Computed values

BiO$_{2}$ (#33) by r2SCAN → heat of formation -1.1 eV atom⁻¹
Ge$_{3}$MoTe$_{3}$O$_{2}$F$_{16}$ (#5) by r²SCAN+D4 → heat of formation -2.3 eV atom⁻¹
YI (P-6m2) by r2SCAN → heat of formation -0.9 eV atom⁻¹
Ba$_{4}$Cu$_{7}$Sc$_{2}$AlO$_{6}$ (#44) by r2SCAN → heat of formation -1.8 eV atom⁻¹